clean Si(001)-2x1 with its in-plane lattice constant changed by −3.0%, reaction SiH2Cl2(g) → SiHCl2* + H* (dissociative adsorption) at the two atoms of one dimer (bare Si and bare Si), cell cross-section 2.22 nm² parallel to the surface | r2SCAN+rVV10 | length of the newly formed Si-Si bond in the product: 2.32 angstrom | H–Si distance for the bond formed in the reaction, in the product: 1.49 angstrom